Simulation summary

gaseous tBuSH, name: tert-butanethiol by binary-encounter-Bethe (BEB) theory on Hartree-Fock orbitals with an ωB97M-V threshold (remark: not checked against measurements) -> total electron-impact ionization cross section at 70 eV 14.5 Å², total electron-impact ionization cross section at 100 eV 14.0 Å², total electron-impact ionization cross section at 200 eV 10.9 Å², total electron-impact ionization cross section at 500 eV 6.30 Å², total electron-impact ionization cross section at 1000 eV 3.79 Å²
gaseous V(O)H2, name: dihydridooxovanadium by binary-encounter-Bethe (BEB) theory on Hartree-Fock orbitals with an ωB97M-V threshold (remark: not checked against measurements; its ionization threshold is unsure; Hartree-Fock's electronic state may differ from DFT's) -> total electron-impact ionization cross section at 70 eV 6.03 Å², total electron-impact ionization cross section at 100 eV 5.94 Å², total electron-impact ionization cross section at 200 eV 4.89 Å², total electron-impact ionization cross section at 500 eV 3.00 Å², total electron-impact ionization cross section at 1000 eV 1.86 Å²
gaseous MoMeCl4, name: tetrachloro(methyl)molybdenum by binary-encounter-Bethe (BEB) theory on Hartree-Fock orbitals with an ωB97M-V threshold (remark: not checked against measurements; Hartree-Fock's electronic state may differ from DFT's) -> total electron-impact ionization cross section at 70 eV 18.7 Å², total electron-impact ionization cross section at 100 eV 18.1 Å², total electron-impact ionization cross section at 200 eV 14.3 Å², total electron-impact ionization cross section at 500 eV 8.34 Å², total electron-impact ionization cross section at 1000 eV 5.03 Å²
gaseous B(SH), name: (sulfanyl)boron by binary-encounter-Bethe (BEB) theory on Hartree-Fock orbitals with an ωB97M-V threshold (remark: not checked against measurements) -> total electron-impact ionization cross section at 70 eV 6.02 Å², total electron-impact ionization cross section at 100 eV 5.61 Å², total electron-impact ionization cross section at 200 eV 4.18 Å², total electron-impact ionization cross section at 500 eV 2.34 Å², total electron-impact ionization cross section at 1000 eV 1.39 Å²
gaseous IrBr3, name: iridium tribromide by binary-encounter-Bethe (BEB) theory on Hartree-Fock orbitals with an ωB97M-V threshold (remark: not checked against measurements; Hartree-Fock's electronic state may differ from DFT's) -> total electron-impact ionization cross section at 70 eV 15.8 Å², total electron-impact ionization cross section at 100 eV 15.1 Å², total electron-impact ionization cross section at 200 eV 11.7 Å², total electron-impact ionization cross section at 500 eV 6.76 Å², total electron-impact ionization cross section at 1000 eV 4.07 Å²
gaseous RhO2, name: rhodium dioxide by binary-encounter-Bethe (BEB) theory on Hartree-Fock orbitals with an ωB97M-V threshold (remark: not checked against measurements; its ionization threshold is unsure; Hartree-Fock's electronic state may differ from DFT's) -> total electron-impact ionization cross section at 70 eV 6.62 Å², total electron-impact ionization cross section at 100 eV 6.86 Å², total electron-impact ionization cross section at 200 eV 6.03 Å², total electron-impact ionization cross section at 500 eV 3.87 Å², total electron-impact ionization cross section at 1000 eV 2.43 Å²
gaseous AlMe2(SiH3), name: dimethyl(silyl)aluminium by binary-encounter-Bethe (BEB) theory on Hartree-Fock orbitals with an ωB97M-V threshold (remark: not checked against measurements) -> total electron-impact ionization cross section at 70 eV 13.8 Å², total electron-impact ionization cross section at 100 eV 12.9 Å², total electron-impact ionization cross section at 200 eV 9.67 Å², total electron-impact ionization cross section at 500 eV 5.43 Å², total electron-impact ionization cross section at 1000 eV 3.23 Å²
gaseous AlMe3(C2H4), name: (ethylene)trimethylaluminium by binary-encounter-Bethe (BEB) theory on Hartree-Fock orbitals with an ωB97M-V threshold (remark: not checked against measurements) -> total electron-impact ionization cross section at 70 eV 17.7 Å², total electron-impact ionization cross section at 100 eV 17.0 Å², total electron-impact ionization cross section at 200 eV 13.1 Å², total electron-impact ionization cross section at 500 eV 7.52 Å², total electron-impact ionization cross section at 1000 eV 4.52 Å²
gaseous MoCl2(OEt), name: dichloro(ethoxo)molybdenum by binary-encounter-Bethe (BEB) theory on Hartree-Fock orbitals with an ωB97M-V threshold (remark: not checked against measurements; Hartree-Fock's electronic state may differ from DFT's) -> total electron-impact ionization cross section at 70 eV 16.6 Å², total electron-impact ionization cross section at 100 eV 16.4 Å², total electron-impact ionization cross section at 200 eV 13.2 Å², total electron-impact ionization cross section at 500 eV 7.82 Å², total electron-impact ionization cross section at 1000 eV 4.76 Å²
gaseous AlBrI2, name: bromodiiodoaluminium by binary-encounter-Bethe (BEB) theory on Hartree-Fock orbitals with an ωB97M-V threshold (remark: not checked against measurements) -> total electron-impact ionization cross section at 70 eV 16.3 Å², total electron-impact ionization cross section at 100 eV 14.9 Å², total electron-impact ionization cross section at 200 eV 10.8 Å², total electron-impact ionization cross section at 500 eV 5.90 Å², total electron-impact ionization cross section at 1000 eV 3.48 Å²
gaseous GaCl2(OPh), name: dichloro(phenoxo)gallium by binary-encounter-Bethe (BEB) theory on Hartree-Fock orbitals with an ωB97M-V threshold (remark: not checked against measurements) -> total electron-impact ionization cross section at 70 eV 21.4 Å², total electron-impact ionization cross section at 100 eV 21.1 Å², total electron-impact ionization cross section at 200 eV 17.0 Å², total electron-impact ionization cross section at 500 eV 10.2 Å², total electron-impact ionization cross section at 1000 eV 6.30 Å²
gaseous Mn(OH)2, name: dihydroxomanganese by binary-encounter-Bethe (BEB) theory on Hartree-Fock orbitals with an ωB97M-V threshold (remark: not checked against measurements; Hartree-Fock's electronic state may differ from DFT's) -> total electron-impact ionization cross section at 70 eV 6.65 Å², total electron-impact ionization cross section at 100 eV 6.87 Å², total electron-impact ionization cross section at 200 eV 6.08 Å², total electron-impact ionization cross section at 500 eV 3.94 Å², total electron-impact ionization cross section at 1000 eV 2.49 Å²
gaseous Mg(tBu)Cl, name: (tert-butyl)chloromagnesium by binary-encounter-Bethe (BEB) theory on Hartree-Fock orbitals with an ωB97M-V threshold (remark: not checked against measurements) -> total electron-impact ionization cross section at 70 eV 16.8 Å², total electron-impact ionization cross section at 100 eV 16.1 Å², total electron-impact ionization cross section at 200 eV 12.4 Å², total electron-impact ionization cross section at 500 eV 7.12 Å², total electron-impact ionization cross section at 1000 eV 4.27 Å²
gaseous Ta(NEt)H3, name: (ethylimido)trihydridotantalum by binary-encounter-Bethe (BEB) theory on Hartree-Fock orbitals with an ωB97M-V threshold (remark: not checked against measurements; Hartree-Fock's electronic state may differ from DFT's) -> total electron-impact ionization cross section at 70 eV 13.5 Å², total electron-impact ionization cross section at 100 eV 13.0 Å², total electron-impact ionization cross section at 200 eV 10.2 Å², total electron-impact ionization cross section at 500 eV 5.95 Å², total electron-impact ionization cross section at 1000 eV 3.60 Å²
gaseous WF3, name: tungsten trifluoride by binary-encounter-Bethe (BEB) theory on Hartree-Fock orbitals with an ωB97M-V threshold (remark: not checked against measurements; Hartree-Fock's electronic state may differ from DFT's; a ground state's spin is unsure) -> total electron-impact ionization cross section at 70 eV 7.15 Å², total electron-impact ionization cross section at 100 eV 7.48 Å², total electron-impact ionization cross section at 200 eV 6.68 Å², total electron-impact ionization cross section at 500 eV 4.35 Å², total electron-impact ionization cross section at 1000 eV 2.75 Å²
gaseous TeMe(SiH3), name: methyl(silyl)tellurium by binary-encounter-Bethe (BEB) theory on Hartree-Fock orbitals with an ωB97M-V threshold (remark: not checked against measurements) -> total electron-impact ionization cross section at 70 eV 12.7 Å², total electron-impact ionization cross section at 100 eV 11.7 Å², total electron-impact ionization cross section at 200 eV 8.57 Å², total electron-impact ionization cross section at 500 eV 4.74 Å², total electron-impact ionization cross section at 1000 eV 2.80 Å²
gaseous ZnHEt, name: ethylhydridozinc by binary-encounter-Bethe (BEB) theory on Hartree-Fock orbitals with an ωB97M-V threshold (remark: not checked against measurements) -> total electron-impact ionization cross section at 70 eV 8.99 Å², total electron-impact ionization cross section at 100 eV 8.79 Å², total electron-impact ionization cross section at 200 eV 7.19 Å², total electron-impact ionization cross section at 500 eV 4.48 Å², total electron-impact ionization cross section at 1000 eV 2.83 Å²
gaseous SnH(NMe2), name: (dimethylamido)hydridotin by binary-encounter-Bethe (BEB) theory on Hartree-Fock orbitals with an ωB97M-V threshold (remark: not checked against measurements) -> total electron-impact ionization cross section at 70 eV 12.5 Å², total electron-impact ionization cross section at 100 eV 11.9 Å², total electron-impact ionization cross section at 200 eV 9.08 Å², total electron-impact ionization cross section at 500 eV 5.18 Å², total electron-impact ionization cross section at 1000 eV 3.11 Å²
gaseous GeH2(OH2), name: aquadihydridogermanium by binary-encounter-Bethe (BEB) theory on Hartree-Fock orbitals with an ωB97M-V threshold (remark: not checked against measurements) -> total electron-impact ionization cross section at 70 eV 7.22 Å², total electron-impact ionization cross section at 100 eV 6.75 Å², total electron-impact ionization cross section at 200 eV 5.10 Å², total electron-impact ionization cross section at 500 eV 2.90 Å², total electron-impact ionization cross section at 1000 eV 1.74 Å²
gaseous CuCp(CO), name: carbonyl(cyclopentadienyl)copper by binary-encounter-Bethe (BEB) theory on Hartree-Fock orbitals with an ωB97M-V threshold (remark: not checked against measurements; Hartree-Fock's electronic state may differ from DFT's) -> total electron-impact ionization cross section at 70 eV 15.1 Å², total electron-impact ionization cross section at 100 eV 15.3 Å², total electron-impact ionization cross section at 200 eV 13.1 Å², total electron-impact ionization cross section at 500 eV 8.36 Å², total electron-impact ionization cross section at 1000 eV 5.28 Å²
gaseous AsHBr2, name: dibromoarsine by binary-encounter-Bethe (BEB) theory on Hartree-Fock orbitals with an ωB97M-V threshold (remark: not checked against measurements) -> total electron-impact ionization cross section at 70 eV 11.9 Å², total electron-impact ionization cross section at 100 eV 11.1 Å², total electron-impact ionization cross section at 200 eV 8.20 Å², total electron-impact ionization cross section at 500 eV 4.55 Å², total electron-impact ionization cross section at 1000 eV 2.69 Å²
gaseous GeH2(PH3), name: dihydrido(phosphine)germanium by binary-encounter-Bethe (BEB) theory on Hartree-Fock orbitals with an ωB97M-V threshold (remark: not checked against measurements) -> total electron-impact ionization cross section at 70 eV 9.63 Å², total electron-impact ionization cross section at 100 eV 8.78 Å², total electron-impact ionization cross section at 200 eV 6.35 Å², total electron-impact ionization cross section at 500 eV 3.46 Å², total electron-impact ionization cross section at 1000 eV 2.04 Å²
gaseous BiH, name: bismuth monohydride by binary-encounter-Bethe (BEB) theory on Hartree-Fock orbitals with an ωB97M-V threshold (remark: not checked against measurements) -> total electron-impact ionization cross section at 70 eV 5.88 Å², total electron-impact ionization cross section at 100 eV 5.17 Å², total electron-impact ionization cross section at 200 eV 3.57 Å², total electron-impact ionization cross section at 500 eV 1.89 Å², total electron-impact ionization cross section at 1000 eV 1.10 Å²
gaseous ZnMe(iPr), name: isopropyl(methyl)zinc by binary-encounter-Bethe (BEB) theory on Hartree-Fock orbitals with an ωB97M-V threshold (remark: not checked against measurements) -> total electron-impact ionization cross section at 70 eV 14.2 Å², total electron-impact ionization cross section at 100 eV 13.9 Å², total electron-impact ionization cross section at 200 eV 11.3 Å², total electron-impact ionization cross section at 500 eV 6.88 Å², total electron-impact ionization cross section at 1000 eV 4.28 Å²
gaseous CoCl2(NH3), name: amminedichlorocobalt by binary-encounter-Bethe (BEB) theory on Hartree-Fock orbitals with an ωB97M-V threshold (remark: not checked against measurements; Hartree-Fock's electronic state may differ from DFT's) -> total electron-impact ionization cross section at 70 eV 12.2 Å², total electron-impact ionization cross section at 100 eV 11.9 Å², total electron-impact ionization cross section at 200 eV 9.72 Å², total electron-impact ionization cross section at 500 eV 5.92 Å², total electron-impact ionization cross section at 1000 eV 3.67 Å²
gaseous C2H3, name: vinyl radical by binary-encounter-Bethe (BEB) theory on Hartree-Fock orbitals with an ωB97M-V threshold (remark: not checked against measurements) -> total electron-impact ionization cross section at 70 eV 5.14 Å², total electron-impact ionization cross section at 100 eV 4.95 Å², total electron-impact ionization cross section at 200 eV 3.87 Å², total electron-impact ionization cross section at 500 eV 2.24 Å², total electron-impact ionization cross section at 1000 eV 1.35 Å²
gaseous IrI, name: iridium monoiodide by binary-encounter-Bethe (BEB) theory on Hartree-Fock orbitals with an ωB97M-V threshold (remark: not checked against measurements; Hartree-Fock's electronic state may differ from DFT's) -> total electron-impact ionization cross section at 70 eV 11.6 Å², total electron-impact ionization cross section at 100 eV 10.9 Å², total electron-impact ionization cross section at 200 eV 8.32 Å², total electron-impact ionization cross section at 500 eV 4.77 Å², total electron-impact ionization cross section at 1000 eV 2.86 Å²
gaseous AsHBr, name: bromohydridoarsenic by binary-encounter-Bethe (BEB) theory on Hartree-Fock orbitals with an ωB97M-V threshold (remark: not checked against measurements) -> total electron-impact ionization cross section at 70 eV 8.39 Å², total electron-impact ionization cross section at 100 eV 7.73 Å², total electron-impact ionization cross section at 200 eV 5.67 Å², total electron-impact ionization cross section at 500 eV 3.12 Å², total electron-impact ionization cross section at 1000 eV 1.84 Å²
gaseous MoO2(NEtMe), name: (ethylmethylamido)dioxomolybdenum by binary-encounter-Bethe (BEB) theory on Hartree-Fock orbitals with an ωB97M-V threshold (remark: not checked against measurements; Hartree-Fock's electronic state may differ from DFT's) -> total electron-impact ionization cross section at 70 eV 15.8 Å², total electron-impact ionization cross section at 100 eV 15.8 Å², total electron-impact ionization cross section at 200 eV 13.2 Å², total electron-impact ionization cross section at 500 eV 8.01 Å², total electron-impact ionization cross section at 1000 eV 4.93 Å²
gaseous Zn(OEt)2, name: diethoxozinc by binary-encounter-Bethe (BEB) theory on Hartree-Fock orbitals with an ωB97M-V threshold (remark: not checked against measurements) -> total electron-impact ionization cross section at 70 eV 15.6 Å², total electron-impact ionization cross section at 100 eV 15.7 Å², total electron-impact ionization cross section at 200 eV 13.3 Å², total electron-impact ionization cross section at 500 eV 8.36 Å², total electron-impact ionization cross section at 1000 eV 5.25 Å²
gaseous WCl5(NCMe), name: (acetonitrile)pentachlorotungsten by binary-encounter-Bethe (BEB) theory on Hartree-Fock orbitals with an ωB97M-V threshold (remark: not checked against measurements; its ionization threshold is unsure; Hartree-Fock's electronic state may differ from DFT's) -> total electron-impact ionization cross section at 70 eV 25.3 Å², total electron-impact ionization cross section at 100 eV 24.5 Å², total electron-impact ionization cross section at 200 eV 19.3 Å², total electron-impact ionization cross section at 500 eV 11.2 Å², total electron-impact ionization cross section at 1000 eV 6.79 Å²
gaseous PH2Br, name: bromophosphine by binary-encounter-Bethe (BEB) theory on Hartree-Fock orbitals with an ωB97M-V threshold (remark: not checked against measurements) -> total electron-impact ionization cross section at 70 eV 8.30 Å², total electron-impact ionization cross section at 100 eV 7.72 Å², total electron-impact ionization cross section at 200 eV 5.72 Å², total electron-impact ionization cross section at 500 eV 3.18 Å², total electron-impact ionization cross section at 1000 eV 1.88 Å²